First-principles data

Ti diffusion along the coincidence interface of Ir(111) with Ti-terminated TiN(111), matched at 16:13 surface cells, rotated by 13.9°, TiN strained by 0.8% and 0.8% by r2SCAN meta-GGA (remark: this method missed its lab check; an idealized interface; metastable, as the host can rebuild around the defect) => migration energy of the Ti–vacancy pair on Ir sites along [-101] 2.67 eV, migration energy of the Ti–vacancy pair on Ir sites along [1-21] 2.67 eV